| Formula | Symmetry | Case | Functional | Calculated band gap [eV] |
|---|---|---|---|---|
| ScAuGe | P63mc | -0.5% uniaxial strain along [11-20] | PBEsol | 0.00 |
| Ag2SnSb | R3m | - | HISS | 0.00 |
| SnMoS2Se2 | P-6m2 | - | HSE06 | 0.48 |
| LiRh2In | Fm-3m | - | GAM | 0.00 |